Simulation summary

Ba3P6Sn4 in P21/m, monoclinic / DFT (r2SCAN) / magnetic moment: 0.00 μ_B/atom
Os2Sn3 (0 0 1) in P-4c2, tetragonal / DFT (r2SCAN) / E_vac − EF: 4.53 eV